* Pt7Bi in Fm-3m, cubic: r²SCAN unscreened Drude plasma energy 3.85 eV, position of the lowest plasmon resonance 23.20 eV, −ε′/ε″ (633 nm) 0.21, percentage of solar radiation absorbed by an opaque slab 32 %, visible light transmission (VLT) through a 10 nm film 21 %, mean ε2 over 800–2500 nm (interband only, no Drude term) 76
* LaCuGa in C2/m: r²SCAN wavelength of the dip in reflectivity 670 nm, reflectance at the dip minimum 52 %
* ZrTaPt4 in C2/m: r²SCAN avg. Bader vol. (Zr) 11.9 Å^3, avg. Bader vol. (Ta) 12.0 Å^3, avg. Bader vol. (Pt) 19.2 Å^3
* In2TeO6 (indium tellurate) in P321, trigonal: r²SCAN bulk modulus 165 GPa